{"formula": "Al2NP", "sg": "No. 115", "xc": "DSH", "theoretical E_g^dir [eV]": 2.760}